r²SCAN run on Zr3N4 (Fd-3m) finished: energy relative to the I-43d structure = -18.01 meV/atom